Computed values

Q: What does HISS give for a (001) slab of NiTi2O5 [Cmcm] (14.8 Å thick film)?
A: The computed E_gap is 4.3 eV.

Task: estimate the r2SCAN meta-GGA result for HfWSi [Pnma].
Answer: length of lattice vector a 6.898 Å, b lattice parameter 3.504 Å and c 8.151 Å

Q: What does r2SCAN meta-GGA give for Cu12InGaSn2 [P-6m2]?
A: The ρ_calc is 9.079 g/cm³, the mean nearest-neighbour (NN) spacing is 2.588 Å, the mean bond length at the In site for 12-fold coordination is 2.715 Å and the mean bond length at the Ga site for 12-fold coordination is 2.666 Å.

Task: estimate the DFT (PBEsol) result for a scandium-on-titanium substitution (site 1 of 2) in NbTi2Si3C6 [P3m1] (1 of 6 replaced).
Answer: density of states N(E) averaged over approximately E_F ± 0.4 eV 0.197 states/eV per atom

Task: estimate the HSE06 hybrid DFT result for a niobium-on-silicon substitution in tantalum disilicide [P3_112] (1 of 18 replaced) (remark: doubtful: it includes the strain energy of another functional's geometry).
Answer: substitution energy E_sub 2.0 eV

Q: What does rMS-RPBEl give for In3S4 [Fd-3m]?
A: The ΔE_f is -0.4 eV atom⁻¹.

Task: estimate the SCAN result for a neutral Br vacancy (site 2 of 2) in Tl2PdClBr3 [Amm2] (28-atom cell).
Answer: total spin moment m_s of the cell 1 Bohr magnetons and largest single-site spin moment (m_max) 0.686 Bohr magnetons

Task: estimate the HSE06 hybrid DFT result for Ni substituting for Rh in RhSi2 [C2/m] (1 in 12).
Answer: substitution energy E_sub 0.8 eV